Computed values

Within r2SCAN+rVV10 with HSE06 band edges, the LaInO3 (010) (orthorhombic perovskite structure)/Ag (111) interface is found to have an electron barrier height of 2.56 eV. Within r2SCAN+rVV10 with HSE06 band edges, the 1L Bi2Te3/RuAl (110) interface (remark: the sheet didn't stay whole; this method failed a lab check: a barrier's change between two contacts, against spectra) is found to have an electron barrier height of -0.523 eV and a hole barrier height of 0.961 eV. Within r2SCAN+rVV10 with HSE06 band edges, the AlPO4 (10−12) (berlinite structure)/CuZn (110) interface is found to have an electron barrier height of 3.24 eV. Ir(001) on LiTaO3(11−20) (lithium niobate structure) was studied in r2SCAN+rVV10 with HSE06 band edges, where its electron barrier height equals 1.96 eV. Within r2SCAN with HSE06 band edges, a PtIn2/AlN (10-10) Schottky junction (remark: this method failed its lab check) is found to have an electron barrier height of 2.74 eV and a hole barrier height of 2.87 eV. orthorhombic ZnAs (100) with a rhombohedral Y2C (10-14) overlayer was studied in r2SCAN+rVV10 with HSE06 band edges (remark: this method failed a lab check: a barrier's change between two metals on one substrate), where its electron barrier height equals 0.55 eV and its hole barrier height equals 0.36 eV. monoclinic BiScO3 (010) with an orthorhombic ScGe2 (021) overlayer was studied in r2SCAN+rVV10 with HSE06 band edges (remark: this method failed a lab check: a barrier's change between two metals on one substrate), where its electron barrier height equals 0.50 eV and its hole barrier height equals 3.02 eV. cubic PbS (111) with a hexagonal Zr2InN (0001) overlayer was studied in r2SCAN+rVV10 with HSE06 band edges (remark: this method failed a lab check: a barrier's change between two metals on one substrate), where its electron barrier height equals -0.07 eV. the 1L BiOBr/TaN (100) interface was studied in r2SCAN+rVV10 with HSE06 band edges (remark: this method failed a lab check: a barrier's change between two contacts, against spectra), where its electron barrier height equals -0.888 eV. amorphous Sr0.8Mg0.2O1 on GaN was studied in r2SCAN with hybrid band edges (remark: a learned potential made the glass; this method failed a lab check: barrier for electrons), where its conduction-band offset ΔE_c (Sr0.8Mg0.2O1 relative to GaN) equals 1.357 eV. the 1L BiOBr/IrO2 (110) interface was studied in r2SCAN+rVV10 with HSE06 band edges (remark: the sheet didn't stay whole; this method failed a lab check: a barrier's change between two contacts, against spectra), where its electron barrier height equals -0.104 eV. Within r2SCAN with HSE06 band edges, PtSn2 on In2AsP(001) (remark: this method failed its lab check) is found to have an electron barrier height of 0.09 eV and a hole barrier height of 0.66 eV. Within r2SCAN+rVV10 with HSE06 band edges, Pnnm CuSe2(010) on C2/m BiS2(110) (remark: this method failed a lab check: a barrier's change between two metals on one substrate) is found to have an electron barrier height of 0.84 eV. Experimentally, Ti on SiO2 (amorphous) has a Schottky barrier for electrons of 2.7 eV (film, metal-SiO2-Si(100) tunnel diodes, oxide 2-4 nm, mean value, C-V curves). the SiO2 (101) (α-cristobalite structure)/Ti (0001) interface was studied in r2SCAN+rVV10 with HSE06 band edges, where its electron barrier height equals 2.48 eV. amorphous Ti0.8Sc0.2O1.9 on 4H-SiC was studied in r2SCAN with hybrid band edges (remark: a learned potential made the glass; this method failed a lab check: barrier for electrons), where its conduction-band offset ΔE_c (Ti0.8Sc0.2O1.9 relative to 4H-SiC) equals -0.248 eV. Within r2SCAN+rVV10 with HSE06 band edges, the 1L Bi2Se3/Ru (0001) interface (remark: this method failed a lab check: a barrier's change between two contacts, against spectra) is found to have an electron barrier height of -0.95 eV. Within r2SCAN with HSE06 band edges, Fe2As on ZnO(000-1) (remark: this method failed its lab check) is found to have an electron barrier height of 0.23 eV. Within r2SCAN+rVV10 with HSE06 band edges, monolayer BiOBr on Pb(110) (remark: this method failed a lab check: a barrier's change between two contacts, against spectra) is found to have an electron barrier height of -0.535 eV. Within r2SCAN+rVV10 with HSE06 band edges, rhombohedral GeSb2Te4 (0001) with a hexagonal ThNi2 (10-10) overlayer (remark: this method failed a lab check: a barrier's change between two metals on one substrate) is found to have an electron barrier height of 0.16 eV and a hole barrier height of -0.04 eV. Within r2SCAN+rVV10 with HSE06 band edges, orthorhombic ZnAs (100) with a TiSi2 (021) [Cmcm] overlayer (remark: this method failed a lab check: a barrier's change between two metals on one substrate) is found to have an electron barrier height of 0.67 eV and a hole barrier height of 0.24 eV. Within r2SCAN+rVV10 with HSE06 band edges, P213 PtAl(111) on P-3m1 CaMg2Sb2(0001) (remark: this method failed a lab check: a barrier's change between two metals on one substrate) is found to have an electron barrier height of 0.55 eV and a hole barrier height of 0.63 eV. the a-Ba0.7Sc0.3O1.15/GaAs insulator-semiconductor interface was studied in r2SCAN with hybrid band edges (remark: a learned potential made the glass; this method failed its lab check), where its conduction-band offset ΔE_c (Ba0.7Sc0.3O1.15 relative to GaAs) equals 1.548 eV. monoclinic BiVO4 (010) with a cubic TmTl (100) overlayer was studied in r2SCAN+rVV10 with HSE06 band edges (remark: this method failed a lab check: a barrier's change between two metals on one substrate; 4f levels left out), where its electron barrier height equals 0.15 eV. Within r2SCAN with HSE06 band edges, a Ho/Cd2SeTe (001) Schottky junction (remark: this method failed a lab check: a barrier's change between two contacts on one III–V crystal; this method failed a lab check: a barrier's change between two nitrides or other such compounds on Si or Ge; 4f levels left out) is found to have an electron barrier height of -0.41 eV and a hole barrier height of 1.51 eV.